DFT results

When NaCaCdInBr6 in R3 is calculated with optPBE-vdW, the formation energy is -1.58 eV atom⁻¹.
When InGaPSb in Pmm2, No. 25 is calculated with LDA, the formation energy is -0.15 eV atom⁻¹.
We ran r²SCAN-L on MoPt5 in Cmmm (remark: doubtful: it includes the strain energy of another functional's geometry) and found that its formation energy is -0.18 eV atom⁻¹.
We ran r²SCAN+rVV10 on Ag2ZnPbTe4 in I-42m (remark: doubtful: it includes the strain energy of another functional's geometry) and found that its formation energy is -0.17 eV atom⁻¹.
We ran PBEsol on ScZrRuRh in F-43m, No. 216 and found that its formation energy is -0.78 eV atom⁻¹.
We ran OFR2 on In6BiSbTe4 in C2/m (remark: doubtful: it includes the strain energy of another functional's geometry) and found that its formation energy is -0.26 eV atom⁻¹.
We ran r²SCAN+D3(BJ) on ScPd2ZnGa2 in P-3m1, No. 164 and found that its formation energy is -0.66 eV atom⁻¹.
When Cd7STe6 in R-3m, No. 166 is calculated with r²SCAN, the formation energy is -0.42 eV atom⁻¹.
We ran LDA on In2SbAlAs4 in R3m (remark: doubtful: it includes the strain energy of another functional's geometry) and found that its formation energy is -0.04 eV atom⁻¹.
When La2TaNb3Au4 in C222 is calculated with optB86b-vdW (remark: doubtful: it includes the strain energy of another functional's geometry), the formation energy is -0.16 eV atom⁻¹.
We ran r²SCAN+rVV10 on InAlGa2TeSe3 in Cm, No. 8 (remark: doubtful: it includes the strain energy of another functional's geometry) and found that its formation energy is -0.60 eV atom⁻¹.
When Nb2ZnC in P63/mmc is calculated with r²SCAN+rVV10, the formation energy is -0.46 eV atom⁻¹.
When ReVB2 in Amm2, No. 38 is calculated with SOGGA11, the formation energy is -0.48 eV atom⁻¹.
When Au2ZnGeSe4 in I-4 is calculated with r²SCAN, the formation energy is -0.25 eV atom⁻¹.
When Pt5CdP in P4/mmm, No. 123 is calculated with WC (remark: doubtful: it includes the strain energy of another functional's geometry), the formation energy is -0.36 eV atom⁻¹.
We ran HSE06 on Au6InSn in Fm-3m, No. 225 (remark: doubtful: it includes the strain energy of another functional's geometry) and found that its formation energy is -0.06 eV atom⁻¹.
We ran HSE06 on NbIrSn in F-43m and found that its formation energy is -0.75 eV atom⁻¹.
When CuSi2P3 in Imm2, No. 44 is calculated with r²SCAN, the formation energy is -0.27 eV atom⁻¹.
We ran LDA on Pt3Ni2 in C2/m, No. 12 (remark: doubtful: it includes the strain energy of another functional's geometry) and found that its formation energy is -0.02 eV atom⁻¹.
We ran HSE06 on Cd2AuAg in Fm-3m (remark: doubtful: it includes the strain energy of another functional's geometry) and found that its formation energy is -0.17 eV atom⁻¹.
We ran PET-MAD-S 1.6+D3(BJ) (machine-learned potential) on PbCd4Te2Se3 in Cm and found that its formation energy is -0.59 eV atom⁻¹.
When In4NSb2As in Pmm2, No. 25 is calculated with PET-OMAD-S (machine-learned potential), the formation energy is 0.06 eV atom⁻¹.
When MgHfPdIn in F-43m is calculated with rSCAN, the formation energy is -0.41 eV atom⁻¹.
We ran r²SCAN on Au3Cu2 in C2/m, No. 12 and found that its formation energy is -0.03 eV atom⁻¹.
When Fe6AlGe in P4/mmm, No. 123 is calculated with PET-OMat-S (machine-learned potential), the formation energy is -0.15 eV atom⁻¹.
We ran PBEsol on Ra2LaBiO6 in R-3, No. 148 and found that its formation energy is -2.39 eV atom⁻¹.
We ran HSE06 on ZnZr3 in Pmm2, No. 25 (remark: doubtful: it includes the strain energy of another functional's geometry) and found that its formation energy is 0.02 eV atom⁻¹.
When ZnAl2SeTe3 in P1, No. 1 is calculated with r²SCAN+SOC, the formation energy is -0.66 eV atom⁻¹.
When LuScCF2 in C2/m, No. 12 is calculated with WC (remark: doubtful: it includes the strain energy of another functional's geometry), the formation energy is -2.51 eV atom⁻¹.
We ran RPA@r²SCAN on LaPdP in P-6m2, No. 187 and found that its formation energy is -1.34 eV atom⁻¹.
When Zr2CSi in Pmc21 is calculated with PBEsol, the formation energy is -0.54 eV atom⁻¹.
We ran LAK on Ga2B2NAs3 in Cm, No. 8 (remark: doubtful: it includes the strain energy of another functional's geometry) and found that its formation energy is 0.10 eV atom⁻¹.